{"compound": "zincblende gallium monoarsenide", "space_group": "F-43m", "system": "Br_i diffusion, path: the lowest for long-range travel, charge +1", "method": "PBEsol", "remark": "the same calculation in r2SCAN missed its lab check", "ΔV_m (> 0 if the migration barrier rises under compression) [Å3]": 5.0, "rate of change of the diffusion barrier with equibiaxial tensile strain in the (001) plane, lowest value over orientations [meV/%]": -67, "strain derivative of the migration barrier for biaxial strain in the (001) plane (tensile positive), maximum over orientations [meV/%]": 63, "minimum strain derivative of the migration barrier over orientations, uniaxial stress along [110] (tensile strain positive) [meV/%]": -36, "max. dE_m/dε over orientations (uniaxial stress ∥ [110], tensile ε > 0) [meV/%]": 35}
{"compound": "C-type scandium sesquioxide", "system": "Cu_i diffusion, path: the lowest for long-range travel, charge +2", "method": "HSE06", "remark": "a rival form or path lies close; not checked against measurements", "ΔV_m (> 0 if the migration barrier rises under compression) [Å3]": 2.1}